{"compound": "ZrSi6C7", "space_group": "I-4m2, tetragonal", "method": "GFN1-xTB (tight binding)", "remark": "doubtful", "mean electron mass [m_e]": 1.12}
{"compound": "Cd3In2SiO8", "space_group": "Cm, monoclinic", "method": "MACE-MPA-0 (machine-learned potential)", "volume [Å³/atom]": 13.6}
{"compound": "SiPCl", "space_group": "P1", "system": "+0.8% uniaxial strain along [001]", "method": "PBE+D3(BJ)", "remark": "doubtful: it relaxed to a cell whose proportions differ from the given one's by over 8%", "hole mass (harmonic mean over directions) [m_e]": 0.361, "energy relative to the unstrained cell [meV/atom]": 0.445, "uniaxial stress, positive in tension [GPa]": 0.727}
{"compound": "Ti5SiC6", "space_group": "P31m", "method": "MACE-MPA-0 (machine-learned potential)", "bulk modulus [GPa]": 175}